NiAuSn3 (P21/c), (001) surface, 8.4 Å film; r²SCAN; electron work function: 4.34 eV